Simulation summary

With HSE06 on r²SCAN geometries, we obtain for an In atom (bonded to 5 O at 2.05 to 2.33 Å) in low-density amorphous InGaZnO4 (5.24 g/cm³) (defect-free, melt-quenched sample 3) (remark: such values missed their lab check, which had only other elements; a learned potential made the glass; the sign means little, as η is near 1) a quadrupole coupling C_Q of ¹¹⁵In of 206 MHz.